With r2SCAN, we obtain for ZrAuZn4 (space group P6/mmm) a ΔEf of -0.30 eV per atom. With LDA, we obtain for CaGa2Se4 (space group P-42m) (remark: without LO-TO splitting) a highest Γ-point phonon frequency of 282 cm^-1. With rVV10, we obtain for Sn4Se3S3 (space group P2/m) an average distance d_avg from Se to the 3 nearest atoms of 2.846 Å and an average distance d_avg from S to the 3 nearest atoms of 2.766 Å. With TASK, we obtain for YScInGaN4 (space group Pm) a me* of 0.28 m_0. With r2SCAN+rVV10, we obtain for In3GaTe2SeS (space group Cm) (under +6.75% shear between [001] and [010]) an energy relative to the unstrained structure of 10.43 meV per atom and a τ_shear of 1.578 GPa. Calculations on Ga6As5Sb (space group Pmm2) with HSE06 yield a theoretical minimum direct energy gap of 0.972 eV. With PBEsol, we obtain for Mn5Ge (space group Cmmm) (remark: doubtful) a magnetic moment per atom of 0.52 μ_B/atom. With r2SCAN+D3(BJ)+SOC, we obtain for VWGe2Si2 (space group C2/m) (at the lattice parameters of TaWGe2Si2) a D(E) averaged from about 0.2 eV below to about 0.2 eV above EF of 0.350 states/eV per atom.